Computed values

## V3Cu [Cmmm, No. 65], pressurized to 20 GPa
PET-OMat-S (machine-learned potential) results
volume: 12 Å³ per atom

## Sc6Sn2SiTe3 [C2/m, No. 12], pressurized to 1.5 GPa
GGA-PBEsol results
density of states within about 0.4 eV of the Fermi level: 0.344 states/eV per atom

## HfTe2 [P63mc, No. 186], ε_biax = -2% in the (0001) plane
LAK results
density of states within about 0.2 eV of the Fermi level: 0.246 states/eV per atom

## Sr4Se2BrCl3 [Cm]
GGA-PBEsol results
volume: 30 Å³ per atom

## Al5P2As2Sb [Imm2, No. 44], pressurized to 4 GPa
r²SCAN results
lattice constant a: 3.966 Å
lattice constant b: 3.968 Å
lattice constant c: 27.96 Å
density: 3.535 g/cm³
mean distance to the nearest neighbour: 2.408 Å
shortest distance from P to its first shell of neighbours: 2.365 Å

## NbHgI4 [C2/m, No. 12]
rev-vdW-DF2 results
remark: doubtful: it includes the strain energy of another functional's geometry
energy of formation: -0.6 eV per atom

## HfZr3Se6Te2 [P3m1, No. 156], ε_biax = -1.5% in the (0001) plane
rVV10 results
remark: without LO-TO splitting
top optical phonon: 249 cm⁻¹

## HgZn4SeTe4 [R3m, No. 160]
GGA-PBEsol results
volume: 28 Å³ per atom

## TiRuAl2 [P4/mmm, No. 123]
OFR2 results
volume: 15 Å³ per atom

## In2Al2P3Bi [Amm2, No. 38]
r²SCAN results
density: 4.739 g/cm³
mean distance to the nearest neighbour: 2.482 Å
lattice constant a: 4.179 Å
lattice constant b: 8.290 Å
lattice constant c: 11.84 Å
mean distance from the Bi site to its 4 nearest neighbours: 2.700 Å

## Lu2Sc4TaO12 [P1, No. 1]
r²SCAN results
density: 6.663 g/cm³
mean distance to the nearest neighbour: 2.042 Å
lattice constant a: 6.129 Å
lattice constant b: 6.145 Å
lattice constant c: 6.232 Å
mean distance from Sc to its 6 nearest neighbours: 2.141 Å

## Sb3O4Br [P4/mmm, No. 123]
GGA-PBEsol results
onset of strong absorption (10 per μm): 2.434 eV
reflectance at 589 nm: 29.18 %
refractive index at 589 nm: 3.340
extinction coefficient at 589 nm: 0.176
refractive index at 193 nm: 1.819
extinction coefficient at 193 nm: 2.001

## MgZn3O2S2 [C2, No. 5]
HISS results
longitudinal speed of sound in a polycrystal: 6.107 km/s
transverse speed of sound in a polycrystal: 3.045 km/s
elastic Debye temperature: 408.8 K

## AlIn2N3 [Imm2, No. 44]
GGA-PBEsol results
volume: 14 Å³ per atom

## LaCoBN [P4/nmm, No. 129]
GGA-PBEsol results
elastic constant C33: 294.2 GPa
elastic constant C44: 70.39 GPa
Poisson's ratio (Hill average): 0.306
longitudinal speed of sound in a polycrystal: 6.188 km/s
transverse speed of sound in a polycrystal: 3.270 km/s
elastic Debye temperature: 469.6 K

## CaAu2AgZn2 [P-3m1, No. 164]
HSE03 results
remark: without LO-TO splitting
top optical phonon: 185 cm⁻¹

## Rh2Ga2Ge [P-3m1, No. 164]
MACE-MPA-0 (machine-learned potential) results
remark: without LO-TO splitting
top optical phonon: 217 cm⁻¹

## FePd3 [I4/mmm, No. 139]
PBEsol+SOC results
net moment: 1.0 μB per atom
measured: FePd3 (Cu3Au type, Pm-3m): saturation moment per atom 1.09 μB (0 K, ordered state)

## Zr2AlSiGe [Imm2]
HSE results
bulk modulus: 134 GPa

## In3PBi2 [P3m1, No. 156]
LDA results
lowest optical phonon at the zone centre (negative if imaginary): 21.69 cm⁻¹

## KNaLiP [R3m, No. 160]
OFR2 results
calculated band gap: 0.3 eV

## HfZrZnIn [P4mm, No. 99]
PET-OMAD-S (machine-learned potential) results
volume: 19 Å³ per atom

## ScHfIr2 [I4/mmm, No. 139]
HSE results
remark: doubtful: it includes the strain energy of another functional's geometry
energy of formation: -1.1 eV per atom

## Ca3Mg2Cu2As4 [P-3m1, No. 164], at the lattice parameters of Sr3Mg2Cu2As4
HSE results
calculated smallest direct gap: 0.871 eV